{"formula": "the reaction O2* → 2 O* on Ir(100)", "xc": "rev-vdW-DF2", "remark": "not checked against measurements", "ΔE_rxn (species adsorbed separately) [eV]": -2.23}
{"formula": "reaction Al(iPr-amd)Cl2* → AlCl2* + iPr-amd* on Al/Cu-terminated η2-CuAl(001) (axes b < c < a)", "case": "iPr-amd: N,N'-diisopropylacetamidinate", "xc": "RPBE//rev-vdW-DF2", "remark": "this method puts whole depositions too far uphill", "ΔE_rxn (species adsorbed separately) [eV]": -0.19}
{"formula": "surface step CH2* + O* → CH* + OH* on the (100) face of rhodium", "xc": "r²SCAN+rVV10//rev-vdW-DF2", "remark": "not checked against measurements", "ΔE_rxn (species adsorbed separately) [eV]": -0.79}
{"formula": "(101) surface of α-cristobalite SiO2 with 4.9 Q³ silanols per nm²", "case": "reaction O-H* + O-AlMe2* → (O)2AlMe* + CH4 (later ligand exchange; following O-H* + AlMe3 → O-AlMe2* + CH4; the grafted Al is bonded to one O and one OH of the surface), in-plane supercell area of 1.63 nm²", "xc": "RPBE//r²SCAN+rVV10", "remark": "not checked against measurements", "E(separated products) − E(initial state) [eV]": -1.13, "reaction energy to separated products at the most favourable site found [eV]": -1.09, "ΔEr to the adsorbed state, before desorption [eV]": -0.96, "energy of desorption of the volatile reaction product [eV]": -0.16}
{"formula": "CHOH(a) → COH(a) + H(a) on HfN(100)-Hf/N", "xc": "rev-vdW-DF2", "remark": "not checked against measurements", "ΔE_rxn (species adsorbed separately) [eV]": 0.38}
{"formula": "the reaction CH2C(CH2)N* → CH2CN* + CH2* on Al-terminated NiAl(100)", "xc": "r²SCAN+rVV10//rev-vdW-DF2", "remark": "not checked against measurements", "ΔE_rxn (species adsorbed separately) [eV]": 0.67}
{"formula": "otherwise adsorbate-free Si(001)-(2×1)", "case": "reaction CH3* → CH2* + H* (decomposition of an adsorbed fragment; the group's H moves to a surface Si atom that is bonded to its site, and its C atom bonds to a surface Si atom that is bonded to its site) at neighbouring atoms of two dimers in one row (Si-CH3 and Si-H), in-plane supercell area of 2.36 nm²", "xc": "r²SCAN+rVV10", "remark": "not checked against measurements; a state with two lone dangling bonds may have a lower, spin-polarized form", "energy change of the reaction [eV]": 0.20}
{"formula": "TaF* to Ta* + F* step over Si-terminated TaSi2(10-12) pre-covered by SiCl at 2.6 per nm²", "case": "in-plane cell area 1.53 nm²", "xc": "optB88-vdW//rev-vdW-DF2", "remark": "this method puts whole depositions too far uphill", "ΔE_rxn (species adsorbed separately) [eV]": 1.39}
{"formula": "Ge(001)-(2×1) with all other surface sites capped by H", "case": "reaction BCl2* + H* → BCl* + HCl(g) (elimination from an adsorbed fragment; the group's Cl leaves with the other site's H, and its B atom bonds to that site) at the two atoms of one dimer (Ge-BCl2 and Ge-H), A = 2.56 nm² per surface cell", "xc": "ωB97M-V//r²SCAN+rVV10", "remark": "not checked against measurements; other bonds change too", "ΔE to the non-interacting products (reaction energy) [eV]": 2.68, "energy of reaction to the adsorbed products (desorption not included) [eV]": 2.45, "desorption energy of the volatile product [eV]": 0.22}
{"formula": "glassy La2O3", "case": "reaction La-O + HCl → La-Cl + H-O of one molecule with one La-O bond, for a single typical 2.41 Å bond, target La 6-fold coordinated by O, leaving O 4-fold by La at 95°, 98° and 110° to the bond", "xc": "PBE0-D3(BJ) on r²SCAN+rVV10 geometries", "remark": "the same calculation in r2SCAN+rVV10 missed its lab check on reaction energies; a learned potential made the glass; other bonds change too; the search is unsure in glasses with a metal; the molecule falls apart with no barrier; the attacked bond doesn't fully break", "E(product) − E(empty glass) − E(free molecule) [eV]": -1.73}
{"formula": "the reaction Zr(CH3CH(CH2)CH3)CpCl2* + H* → ZrCpCl2* + CH3CH(CH3)CH3* on Al-terminated D023-ZrAl3(110)", "xc": "rev-vdW-DF2", "remark": "this method puts whole depositions too far uphill", "ΔE_rxn (species adsorbed separately) [eV]": -0.99}
{"formula": "AlF3(a) → AlF2(a) + F(a) on RuAl(110)-Al/Ru", "xc": "r²SCAN+rVV10//rev-vdW-DF2", "remark": "this method puts whole depositions too far uphill; the slab's lower magnetic state isn't used", "ΔE_rxn (species adsorbed separately) [eV]": 0.55}
{"formula": "surface reaction SiH3CH3_ad → SiH2CH3_ad + H_ad on Si-precovered, Si-terminated C54-TiSi2(111) (8.8 Si_ad nm⁻²)", "case": "in-plane cell area 1.36 nm²", "xc": "RPBE//rev-vdW-DF2", "remark": "not checked against measurements", "ΔE_rxn (species adsorbed separately) [eV]": -0.54}
{"formula": "Ta(110) clean surface", "case": "reaction GeH4 → GeH3* + H* (dissociative adsorption), A = 1.23 nm² per surface cell", "xc": "r²SCAN+rVV10", "remark": "not checked against measurements; other bonds change too", "ΔE_rxn from the separated reactants to the product [eV]": -4.82}
{"formula": "α-phase Al2O3(0001) surface after hydroxylation, with an areal density of bridging OH of 15.3 nm⁻²", "case": "reaction O-H* + O-AlEt2* → (O)2AlEt* + C2H6 (later ligand exchange; following O-H* + AlEt3 → O-AlEt2* + C2H6; the grafted Al is bonded to one O and one OH of the surface), A = 1.37 nm² per surface cell", "xc": "HSE06-D3(BJ)//r²SCAN+rVV10", "remark": "not checked against measurements", "ΔE_rxn (separated products, best site found) [eV]": -1.60}
{"formula": "amorphous WO3", "case": "reaction W-O + H2O → W-OH + H-O of one molecule with one W-O bond, at one 1.69 Å bond picked as typical, with the attacked W bonded to 5 O, and the leaving O to 1 W", "xc": "PBE0-D3(BJ) on r²SCAN+rVV10 geometries", "remark": "the same calculation in r2SCAN+rVV10 missed its lab check on reaction energies; a learned potential made the glass; its cells are open ones, with large voids; the search is unsure in glasses with a metal; the attacked bond doesn't fully break", "E(product) − E(empty glass) − E(free molecule) [eV]": 0.04}
{"formula": "glassy GeS2", "case": "reaction S-S + NH3 → S-NH2 + H-S of one molecule with one S-S bond, at one 2.06 Å bond picked as typical, with the attacked S bonded to 2 S, and the leaving S to 1 S and 1 Ge at an angle of 96° to the bond", "xc": "r²SCAN on r²SCAN+rVV10 geometries", "remark": "the same calculation in r2SCAN+rVV10 missed its lab check on reaction energies; a learned potential made the glass", "E(product) − E(empty glass) − E(free molecule) [eV]": 0.43}
{"formula": "the reaction H2O* → OH* + H* on Ru(0001) precovered with 1.9 (MeCp) per nm²", "case": "1.59 nm² cell", "xc": "RPBE//rev-vdW-DF2", "remark": "not checked against measurements", "ΔE_rxn (species adsorbed separately) [eV]": -0.43}
{"formula": "nitrogen transfer to the surface (HCN* → CH* + N*) on Si-terminated NbSi2(10-12) with an initial Si adatom density of 3.9 nm⁻²", "case": "in-plane cell area 1.53 nm²", "xc": "r²SCAN+rVV10//rev-vdW-DF2", "remark": "not checked against measurements; the surface itself rearranges; an adsorbed state may be short-lived; the search may have missed a lower arrangement of the layer", "ΔE_rxn (species adsorbed separately) [eV]": -0.86}
{"formula": "CH3C* → CH3* + C* over the Ni/Si-terminated NiSi(010) surface, axes b < a < c", "xc": "optB88-vdW//rev-vdW-DF2", "remark": "not checked against measurements", "ΔE_rxn (species adsorbed separately) [eV]": 0.12}
{"formula": "GaN(0001) with 3 F per 4 outermost Ga atoms", "case": "ligand transfer F* + Si(CH3)4 → CH3* + SiF(CH3)3, which hands CH3 to a top Ga atom (originally bonded to 3 N and 3 F), surface area of 1.40 nm² per cell", "xc": "r²SCAN+rVV10", "remark": "not checked against measurements; other bonds change too; the polar slab has an unscreened field", "ΔEr from the lowest-energy bound state found to the separated products [eV]": 1.42}
{"formula": "hydroxylated m-HfO2(-111) with 2.3 terminal OH, 2.3 bridging OH and 2.3 H2O per nm²", "case": "reaction O-H* + SiCl4 → O-SiCl3* + HCl (first ligand exchange), in-plane supercell area of 1.31 nm²", "xc": "HSE06-D3(BJ)//r²SCAN+rVV10", "remark": "not checked against measurements; other bonds change too", "ΔE_rxn (separated reactants → separated products) [eV]": -0.56}
{"formula": "AlClI3* dissociating to AlI3* + Cl* on Al/Cu-terminated θ-CuAl2(101)", "xc": "optB88-vdW//rev-vdW-DF2", "remark": "this method puts whole depositions too far uphill", "ΔE_rxn (species adsorbed separately) [eV]": -0.59}
{"formula": "SiFCH3(ads) → CH3(ads) + SiF(ads) on HfSi(210) (Si termination, cell axes b < c < a)", "xc": "r²SCAN+rVV10//rev-vdW-DF2", "remark": "not checked against measurements", "ΔE_rxn (species adsorbed separately) [eV]": 1.04}
{"formula": "bare tetragonal W2N(001), of the β-Mo2N type", "case": "etch step XeF2(g) → F (on 1 W) + XeF (near the surface, with no covalent bond to it) (XeF2 breaking its Xe-F bond), surface area of 1.46 nm² per cell", "xc": "RPBE//r²SCAN+rVV10", "remark": "not checked against measurements; its electronic state is in doubt; the surface is metastable, as it has a lower form", "ΔE from the separated reactants to the product [eV]": -3.70}
{"formula": "CH2NHC(a) → CHNHC(a) + H(a) on CoSi2(110)-Co/Si", "xc": "r²SCAN+rVV10//rev-vdW-DF2", "remark": "not checked against measurements", "ΔE_rxn (species adsorbed separately) [eV]": -0.10}
{"formula": "surface reaction HCO(ads) → CH(ads) + O(ads) on Al/Co-terminated CoAl(110) initially covered with Al(CH3) at 3.3 per nm²", "case": "in-plane cell area 0.91 nm²", "xc": "optB88-vdW//rev-vdW-DF2", "remark": "not checked against measurements; the program warned about an electronic state", "ΔE_rxn (species adsorbed separately) [eV]": -0.83}
{"formula": "chlorinated (110) surface of rutile TiO2 bearing 2.6 Cl/nm² at terminal sites and 2.6 Cl/nm² at bridging sites", "case": "etch step *TiCl2 + *O + HF(g) + H2O(g) → *TiCl2-F + *O-H + H2O(g), where F is shared with Ti (HF splitting its H-F bond over TiCl2 and O, with H2O as the proton's relay), initial-state bond distances from one Ti at the site: 1.83, 1.84, 1.96 and 2.01 Å to O, 2.47 and 2.50 Å to Cl, surface cell of 1.15 nm²", "xc": "r²SCAN+rVV10", "remark": "not checked against measurements; includes the strain of a crowded layer; other bonds change too; sensitive to the slab's thickness; the product isn't quite the equation's", "ΔE_rxn (separated reactants → separated products) [eV]": -0.64, "reaction energy from the separated reactants to the adsorbed products, before desorption [eV]": -1.51, "energy to desorb the gaseous product [eV]": 0.87}
{"formula": "Al(acac)(CH3)2* → Al(CH3)2* + acac* on Mo(111)", "case": "acac: acetylacetonate", "xc": "optB88-vdW//rev-vdW-DF2", "remark": "this method puts whole depositions too far uphill", "ΔE_rxn (species adsorbed separately) [eV]": -0.01}
{"formula": "surface decomposition of SiHI3* to SiHI2* + I* on the Si termination of Mo5Si3(110)", "xc": "r²SCAN+rVV10//rev-vdW-DF2", "remark": "not checked against measurements", "ΔE_rxn (species adsorbed separately) [eV]": -2.42}
{"formula": "glassy InGaZnO4", "case": "reaction Zn-O + CH3OH → Zn-OCH3 + H-O of one molecule with one Zn-O bond, local environment of one typical 1.95 Å bond: 4 O around the attacked Zn, 2 Zn and 2 In around the departing O, with angles of 93°, 93° and 127° to the bond at the latter", "xc": "PBE0-D3(BJ) on r²SCAN+rVV10 geometries", "remark": "the same calculation in r2SCAN+rVV10 missed its lab check on reaction energies; a learned potential made the glass; other bonds change too; the search is unsure in glasses with a metal; the molecule falls apart with no barrier; the attacked bond doesn't fully break; includes a lasting rearrangement of the glass", "E(product) − E(empty glass) − E(free molecule) [eV]": 2.53}
{"formula": "Si3H8* → SiH3SiHSiH3* + H* step on Si-terminated Mo3Si(110) at a CO precoverage of 3.0 nm⁻²", "case": "in-plane cell area 1.35 nm²", "xc": "r²SCAN+rVV10//rev-vdW-DF2", "remark": "not checked against measurements; it may split as it lands; an adsorbate has partly split", "ΔE_rxn (species adsorbed separately) [eV]": -0.31}